Simulation summary

- Cu2GeTeSe2 (space group Imm2): r2SCAN meta-GGA compression modulus 63 GPa